Calculated properties

- ThSn2 (Cmcm), (001) surface: GGA-PBE γ_surf 0.91 J/m²
- (10-1)-oriented monoclinic Mg3Co2O6 surface (C2/m, #12), no spin: r²SCAN γ_surf 1.33 J/m²
- (001)-oriented orthorhombic LuGe surface (Cmcm, #63): GGA-PBE γ_surf 1.11 J/m²
- CaLuRh2 (Fm-3m), (111) surface: r²SCAN γ_surf 1.48 J/m²
- (21-30)-oriented hexagonal ThGe2 surface (P6/mmm, #191): r2SCAN+rVV10 (remark: perhaps lowered by a distortion) γ_surf 0.82 J/m²
- (001)-oriented tetragonal ThBi2 surface (P4/nmm, #129): GGA-PBE γ_surf 0.52 J/m²
- monoclinic Sr2O(O2) (C2/m, #12), (10-1)-oriented surface: r2SCAN+rVV10 γ_surf 0.49 J/m²
- (100)-oriented inverse perovskite Lu3InN surface: r2SCAN+rVV10 γ_surf 1.47 J/m²
- (101)-oriented monoclinic Ba(OH)2 surface (C2, #5): r2SCAN+rVV10 γ_surf 0.22 J/m²
- Na2BaTe2 (P-3m1), (01-13) surface: r2SCAN+rVV10 γ_surf 0.38 J/m²
- (001)-oriented tetragonal CsPt5GaP2 surface (P4/mmm, #123), another cut: r2SCAN+rVV10 γ_surf 0.85 J/m²
- (11-21)-oriented hexagonal ordered Cs0.5Li1.5Pt3 surface (P6/m, #175): r²SCAN γ_surf 0.92 J/m²
- (211)-oriented cubic CsAcTe2 surface (Fm-3m, #225): r2SCAN+rVV10 γ_surf 0.35 J/m²
- (100)-oriented cubic Li2MgPb surface (Fm-3m, #225): r²SCAN γ_surf 0.70 J/m²
- (100)-oriented cubic Laves phase CaAl2 surface: GGA-PBE γ_surf 0.97 J/m²
- Au2ZrGa (Fm-3m), (110) surface: r²SCAN (remark: perhaps lowered by a distortion) γ_surf 1.05 J/m²
- (023)-oriented orthorhombic BiI3 surface (Cmcm, #63): optB86b-vdW γ_surf 0.16 J/m²
- (110)-oriented cubic NbRe surface (Pm-3m, #221): GGA-PBE γ_surf 2.91 J/m²
- (001)-oriented monoclinic La2CO2 surface (C2/m, #12): r2SCAN+rVV10 γ_surf 0.98 J/m²
- (110)-oriented tetragonal ordered Ba0.25Ca0.75Au surface (P4/mmm, #123): GGA-PBE γ_surf 0.52 J/m²
- Mg2Au (Pnma), (101) surface: r²SCAN γ_surf 0.92 J/m²
- PtBe (Cmcm), (010) surface: GGA-PBE γ_surf 1.47 J/m²
- (0001)-oriented MgZn2-type YRe2 surface: r²SCAN γ_surf 2.22 J/m²
- (11-2)-oriented monoclinic RhIrO3 surface (P21/c, #14): r²SCAN γ_surf 1.79 J/m²
- Bi2MgTiO6 (R3), (01-12) surface: r²SCAN γ_surf 0.72 J/m²
- (111)-oriented Heusler Ni2ZrGa surface, no spin: GGA-PBE γ_surf 1.82 J/m²
- (111)-oriented fcc Co surface, no spin: GGA-PBE γ_surf 2.51 J/m²; vs observed: Co (Fm-3m): mean surface energy 1.95 J/m² (solid-vapour, near melting point)
- NaMgF3 (Cmcm), (130) surface: r²SCAN γ_surf 0.57 J/m²
- Ba2NiSi (Cmcm), (310) surface: r²SCAN γ_surf 0.43 J/m²
- Po (Pm-3m), (10-11) surface: r2SCAN+rVV10 γ_surf 0.34 J/m²
- (2-1-12)-oriented trigonal Mg2BeCl6 surface (P-31m, #162): r2SCAN+rVV10 γ_surf 0.16 J/m²
- (0001)-oriented hexagonal CsPt3Tl5 surface (P6/mmm, #191), another cut: r²SCAN γ_surf 0.25 J/m²